| Crystal | Case | Theory | Remark | Smallest-magnitude principal value of the ⁷⁵As hyperfine tensor [MHz] | Arsenic-75 hyperfine tensor eigenvalue with the middle absolute value [MHz] | Largest-magnitude principal value of the ⁷⁵As hyperfine tensor [MHz] |
|---|---|---|---|---|---|---|
| GaAs | N_As–Ga_As complex, charge 0, spin 1, about Cs symmetry, nucleus: As with 4 Ga at 2.45 to 2.52 Å, 3.91 Å from the atom with the most spin, mean of 2 alike | HSE06 hybrid DFT | the ground state is unsure; the isotropic part lacks core polarization; in a test radical the isotropic part was over 25% off the all-electron value | 7.84 | 8.95 | 39.9 |